DFT results

[ωB97X-D3(BJ)] the transition state of the gas-phase abstraction Cu(iPr-amd) + Cl → Cu(CH3CH(CH3)NC(CH3)NC(CH3)CH3) + HCl, doublet path; iPr-amd: N,N'-diisopropylacetamidinate: C-H distance (breaking bond) = 2.28 Å, C-H Mayer bond order (breaking bond) = 0.06, Cl-H distance (forming bond) = 1.32 Å, Cl-H Mayer bond order (forming bond) = 0.81
[PBE0-D3(BJ)] gaseous CH3F: C-H distance = 1.09 Å, C-F distance = 1.38 Å
[ωB97X-D3(BJ)] the gas-phase abstraction Ga(C2H5)3 + H → Ga(CH3CH)(C2H5)2 + H2: C-H distance (reacting bond in the first reactant) = 1.11 Å, C-H Mayer bond order (reacting bond in the first reactant) = 0.92, Hirshfeld charge on the Ga in the first reactant = 0.50 e, Hirshfeld charge on the C at the reaction site in the first reactant = -0.23 e
[ωB97X-D3(BJ)] gas-phase abstraction Al(CH3CH(CH3)O)(CH3)2 + OH → Al(CH3CH(CH2)O)(CH3)2 + H2O: C-H distance (reacting bond in the first reactant) = 1.10 Å, C-H Mayer bond order (reacting bond in the first reactant) = 0.97, Hirshfeld charge on the Al in the first reactant = 0.61 e, Hirshfeld charge on the C at the reaction site in the first reactant = -0.12 e
[ωB97X-D3(BJ)] transition state of the gas-phase abstraction Ir(acac)(cod) + OH → Ir(CH3C(O)CHC(CH2)O)(cod) + H2O, doublet path; acac: acetylacetonate, cod: 1,5-cyclooctadiene: C-H distance (breaking bond) = 1.49 Å, C-H Mayer bond order (breaking bond) = 0.45, O-H distance (forming bond) = 1.21 Å, O-H Mayer bond order (forming bond) = 0.48
[ωB97X-D3(BJ)] gas-phase abstraction Ru(cymene)(chd) + OH → Ru(cyclo[C(CH(CH3)2)CHCHC(CH2)CHCH])(chd) + H2O, chd: 1,3-cyclohexadiene, cymene: p-cymene: C-H distance (reacting bond in the first reactant) = 1.10 Å, C-H Mayer bond order (reacting bond in the first reactant) = 0.96, Hirshfeld charge on the Ru in the first reactant = 0.32 e, Hirshfeld charge on the C at the reaction site in the first reactant = -0.11 e
[ωB97X-D3(BJ)] the transition state of the gas-phase abstraction Ru(EtCp)2 + CH3 → Ru(cyclo[C(CHCH3)CHCHCHCH])(EtCp) + CH4, doublet path: C-H distance (breaking bond) = 1.29 Å, C-H Mayer bond order (breaking bond) = 0.54, C-H distance (forming bond) = 1.41 Å, C-H Mayer bond order (forming bond) = 0.50
[ωB97X-D3(BJ)] transition state of the gas-phase oxidative addition MoCp(CO)(NO) + CH4 → MoH(CH3)Cp(CO)(NO), S = 0 pathway, step 2 of 2: C-H distance (bond that the reaction breaks) = 1.58 Å, C-H Mayer bond order (bond that the reaction breaks) = 0.28, Mo-C distance (bond that the reaction forms) = 2.27 Å, Mo-C Mayer bond order (bond that the reaction forms) = 0.77, Mo-H distance (bond that the reaction forms) = 1.69 Å, Mo-H Mayer bond order (bond that the reaction forms) = 0.58
[ωB97X-D3(BJ)] transition state of the gas-phase abstraction Ru(cymene)(tmm) + OH → Ru(cyclo[C(CH(CH2)(CH3))CHCHC(CH3)CHCH])(tmm) + H2O, doublet path; cymene: p-cymene, tmm: trimethylenemethane: C-H distance (breaking bond) = 1.22 Å, C-H Mayer bond order (breaking bond) = 0.68, O-H distance (forming bond) = 1.31 Å, O-H Mayer bond order (forming bond) = 0.39
[PBE0-D3(BJ)] gaseous CH3C(CH3)2CH3: C-H distance = 1.09 Å, C-C distance = 1.53 Å
[ωB97X-D3(BJ)] gaseous CH2F, name: fluoromethyl radical: C-H distance (center to ligand) = 1.083 Å, C-F distance = 1.339 Å, F-C-H angle = 115 degrees, H-C-H angle = 125 degrees
[ωB97X-D3(BJ)] gas-phase abstraction Rh(Me-amd)(CO)2 + H → Rh(CH3NC(CH3)NCH2)(CO)2 + H2, Me-amd: N,N'-dimethylacetamidinate: C-H distance (reacting bond in the first reactant) = 1.10 Å, C-H Mayer bond order (reacting bond in the first reactant) = 0.96, Hirshfeld charge on the Rh in the first reactant = 0.22 e, Hirshfeld charge on the C at the reaction site in the first reactant = -0.07 e
[ωB97X-D3(BJ)] gas-phase abstraction from Zn(CH₃)₂ by CH₃ to form Zn(CH₂)(CH₃) and CH₄: C-H distance (reacting bond in the first reactant) = 1.10 Å, C-H Mayer bond order (reacting bond in the first reactant) = 0.96, Hirshfeld charge on the Zn in the first reactant = 0.48 e, Hirshfeld charge on the C at the reaction site in the first reactant = -0.32 e
[ωB97X-D3(BJ)] pre-reactive complex of the abstraction Zn(C₂H₅)₂ + CH₃ → Zn(CH₃CH)(C₂H₅) + CH₄ in the gas phase, total electron spin 1/2: C-H distance (bond that the reaction breaks) = 1.11 Å, C-H Mayer bond order (bond that the reaction breaks) = 0.94, C-H distance (bond that the reaction forms) = 3.42 Å, C-H Mayer bond order (bond that the reaction forms) = 0.00
[ωB97X-D3(BJ)] the product complex of the gas-phase abstraction Rh(acac)(cod) + OH → Rh(cyclo[CH2CH2CHCHCH2CHCHCH])(acac) + H2O, doublet; acac: acetylacetonate, cod: 1,5-cyclooctadiene: C-H distance (bond that the reaction breaks) = 3.10 Å, C-H Mayer bond order (bond that the reaction breaks) = 0.00, O-H distance (bond that the reaction forms) = 0.98 Å, O-H Mayer bond order (bond that the reaction forms) = 0.99
[ωB97X-D3(BJ)] reactant complex of the gas-phase abstraction Rh(acac)(cod) + H → Rh(cyclo[CH2CH2CHCHCH2CHCHCH])(acac) + H2, doublet; acac: acetylacetonate, cod: 1,5-cyclooctadiene: C-H distance (bond that the reaction breaks) = 1.10 Å, C-H Mayer bond order (bond that the reaction breaks) = 0.94, H-H distance (bond that the reaction forms) = 2.47 Å, H-H Mayer bond order (bond that the reaction forms) = 0.00